Calculated properties

* 4H-CSi, point defect Bi_{C}, 4H polytype, hexagonal (h) C site, charge +1, no free-carrier scattering, 1e20 defects/cm³, averaged over directions: r2SCAN + T-matrix and Boltzmann transport (remark: this method missed its lab check on dopants that give free carriers; the defect's scattering is probably a little low) κ_lat(200 K) 159 W/m-K, κ_lat(400 K) 101 W/m-K, κ_lat(600 K) 75.9 W/m-K